Calculated properties

crystal; functional; remark; adsorption energy from the free atom (negative if bound) [eV]
single Zr adatom on the Hf(0001) surface; RPBE; "the same calculation in r2SCAN+rVV10 missed its lab check on metal adatoms; the slab's magnetism may be an artefact"; -4.541
Co monomer on Cu(111) with a quarter of the first-layer atoms replaced by Ga; r2SCAN+rVV10; "this method missed its lab check on metal adatoms; the added element's arrangement is assumed"; -3.050
single Rh adatom on the Os(0001) surface; RPBE; the same calculation in r2SCAN+rVV10 missed its lab check on metal adatoms; -4.806
a single Cr adatom on monolayer WSe2; PBEsol; "the same calculation in r2SCAN+rVV10 missed its lab check on metal adatoms; a closer site of lower spin may have been missed"; -1.027
single Cl adatom on the Zn(0001) surface; PBEsol; not checked against measurements; -3.258
single Cr atom adsorbed on graphene; r2SCAN+rVV10; this method missed its lab check on metal adatoms; -0.412
lone Ni adatom on biaxially stretched single-layer WS₂ (1.5% tensile strain); rev-vdW-DF2; "the same calculation in r2SCAN+rVV10 missed its lab check on metal adatoms; the program warned about an electronic state"; -3.224
a single Pt adatom on one layer of pseudomorphic Cu on Pt(111); RPBE; "the same calculation in r2SCAN+rVV10 missed its lab check on metal adatoms; the added element's arrangement is assumed"; -4.050
single Co atom adsorbed on a pseudomorphic Ag bilayer on Mo(110); r2SCAN+rVV10; "this method missed its lab check on metal adatoms; a lower site may have been missed; the added element's arrangement is assumed"; -2.906
Ni/W(110) (single adatom, 3% biaxial tensile strain); r2SCAN+rVV10; this method missed its lab check on metal adatoms; -4.789
single Mn adatom on the Mg(0001) surface; r2SCAN+rVV10; this method missed its lab check on metal adatoms; -1.472
single Mn adatom on the Fe(100) surface; RPBE; "the same calculation in r2SCAN+rVV10 missed its lab check on metal adatoms; functionals disagree on its spin"; -2.382
F/GaAs(110) (single adatom, bare surface); PBEsol; not checked against measurements; -3.980
W monomer on Ta(110) with a quarter of the first-layer atoms replaced by Ir; RPBE; "the same calculation in r2SCAN+rVV10 missed its lab check on metal adatoms; the added element's arrangement is assumed"; -6.124
a single Cr adatom on monolayer h-BN; r2SCAN+rVV10; this method missed its lab check on metal adatoms; -0.255
isolated Na adatom on Cl-terminated Si(100)-(2×1) (one Cl per dimer atom); rev-vdW-DF2; the same calculation in r2SCAN+rVV10 missed its lab check on metal adatoms; -2.164
a single Bi adatom on monolayer MoTe2; PBEsol; "the same calculation in r2SCAN+rVV10 missed its lab check on metal adatoms; a closer site of lower spin may have been missed"; -0.460
single indium atom supported on bare m-ZrO₂(1̄11); rev-vdW-DF2; the same calculation in r2SCAN+rVV10 missed its lab check on metal adatoms; -1.381
isolated Sb atom adsorbed on the basal plane of single-layer 1T-PtSe₂; rev-vdW-DF2; not checked against measurements; -1.346
a single Mg adatom on Ni(100); RPBE; the same calculation in r2SCAN+rVV10 missed its lab check on metal adatoms; -1.946
single Rh adatom on the Ag(111) surface; RPBE; the same calculation in r2SCAN+rVV10 missed its lab check on metal adatoms; -2.252
isolated Ti adatom on the clean (010) surface of NiSi (space group Pnma, shortest axis b); RPBE; "the same calculation in r2SCAN+rVV10 missed its lab check on metal adatoms; the adatom is metastable, as it's lower once it enters or rearranges the surface; probably depends on the cell's size; the thin slab distorts; the surface is metastable, as it has a lower form"; -5.346
O/RuAl(110) (single adatom, bare surface); RPBE; not checked against measurements; -5.531
Ta/Ir(111) (single adatom, 3% biaxial tensile strain); r2SCAN+rVV10; "this method missed its lab check on metal adatoms; the program warned about an electronic state"; -8.850
a single Si adatom on bare α-Al2O3(0001); HSE06+D3(BJ)//r2SCAN+rVV10; not checked against measurements; -2.551
single Nb adatom on the Rh(111) surface; PBEsol; the same calculation in r2SCAN+rVV10 missed its lab check on metal adatoms; -7.668
W monomer on Al(111) with a quarter of the first-layer atoms replaced by Zn; r2SCAN+rVV10; "this method missed its lab check on metal adatoms; a lower site may have been missed; the adatom is metastable, as it's lower once it enters or rearranges the surface; the adatom is partly embedded, or the surface buckles under it; functionals disagree on its spin; the added element's arrangement is assumed"; -3.959
single manganese adatom on ruthenium (0001) subjected to 1.5% in-plane biaxial compression; r2SCAN+rVV10; this method missed its lab check on metal adatoms; -3.597
a single V adatom on monolayer 1T-HfS2; HSE06+D3(BJ)//r2SCAN+rVV10; "the same calculation in r2SCAN+rVV10 missed its lab check on metal adatoms; may depend on the cell and k-mesh"; -3.144
Ti single adatom on wurtzite-structure ZnO (101̄0), no adsorbates; PBEsol; "the same calculation in r2SCAN+rVV10 missed its lab check on metal adatoms; a lower site may have been missed; the adatom is metastable, as it's lower once it enters or rearranges the surface"; -5.019
single W adatom on the Zr(0001) surface; PBEsol; "the same calculation in r2SCAN+rVV10 missed its lab check on metal adatoms; functionals disagree on its spin"; -6.413
a single Cr adatom on bare MgO(100); HSE06+D3(BJ)//r2SCAN+rVV10; the same calculation in r2SCAN+rVV10 missed its lab check on metal adatoms; -0.782